DFT results

crystal & symmetry & case & theory & remark & isotropic ⁶⁹Ga hyperfine coupling a [MHz] & axial ⁶⁹Ga hyperfine coupling b (A∥ = a + 2b) [MHz] \\
\hline
wurtzite GaN & P63mc & O on N's site next to interstitial F, charge +1, spin 1/2, about C1 symmetry, nucleus: Ga with 4 N at 1.95 to 1.96 Å, 2.7 Å from the atom with the most spin & HSE06 & this charge is never the stable one; the isotropic part lacks core polarization & -25.4 & 0.68 \\
monoclinic Ga2O3 & - & P-for-O substitution, charge 0, spin 1/2, on the O site with 3 Ga at a mean 1.91 Å, about Cs symmetry, nucleus: Ga with 6 O at 1.94 to 2.08 Å, 4.51 Å from the atom with the most spin, mean of 2 alike & HSE06 & this charge is never the stable one; the isotropic part lacks core polarization & 18.2 & 1.83 \\